Calculated properties

Within DFT (r2SCAN), Ru2FeAl in Fm-3m is found to have a log-log slope of magnetic moment versus volume of 0.73 and a bulk modulus under hydrostatic loading of 231 GPa. VSn in P6/mmm was studied in DFT (r2SCAN), where its log-log slope of magnetic moment versus volume equals 2.70 and its bulk modulus under hydrostatic loading equals 83.7 GPa.